DFT results

DFT (r2SCAN) run on TiGeSi in Fdd2, #43 finished: average volume per atom = 14.9 Å3/atom
DFT (PBE) run on TiMo2S4Se2, 2D sheet, using the TiSn2S4Se2 cell parameters (remark: doubtful: the gap is so narrow that the bands may be crossed or inverted) finished: calculated direct band gap = 0.165 eV
vdW-DF-C09 run on H2NiO2 in P-3m1, #164, -0.75% biaxial strain parallel to (0001) finished: total magnetic moment per atom = 0.40 Bohr magnetons per atom
B3PW91 run on AsI3 in R-3, at 2 GPa finished: calculated direct band gap = 3.055 eV
DFT (PBEsol) run on geikielite (magnesium titanate) in R-3, #148 finished: arithmetic mean of the Voigt and Reuss shear moduli = 88.87 GPa, Young's modulus (Voigt–Reuss–Hill average) = 227.5 GPa, elastic stiffness c11 = 329.0 GPa, elastic stiffness c12 = 143.1 GPa, elastic stiffness c13 = 90.54 GPa
DFT (PBE) run on Pb2TiRuO6 in P4/mmm, #123 finished: average volume per atom = 12.5 Å3/atom
DFT (PBEsol) run on FeCoNi in P3m1 finished: average volume per atom = 10.6 Å3/atom
PBE+D3(BJ) run on kesterite MgCu2SnS4, uniaxial [001] strain of +0.75% finished: m_e* = 0.13 m_0